{"compound": "α-gallium mononitride", "system": "(10-10) surface, 11.0 Å film", "lab value": "GaN (P63mc): ionisation energy 7.5 eV (p-type; sum of electron affinity and band gap)", "method": "PBE", "ionization potential [eV]": 5.71}